DFT results

[HSE06 on r²SCAN geometries] amorphous In-Zn oxide (In:Zn = 1:5), O atom (bonded to 4 Zn; 2.80 Å from the defect) at an O vacancy holding two H (charge +2; as one H on metal and a hydroxyl; the missing O was bonded to 2 In and 2 Zn; nearest metals Zn at 1.9 Å, Zn at 1.9 Å, In at 2.6 Å, In at 2.9 Å and Zn at 3.3 Å) (remark: such values missed their lab check; a learned potential made the glass): ¹⁷O quadrupole coupling constant (C_Q) = 3.13 MHz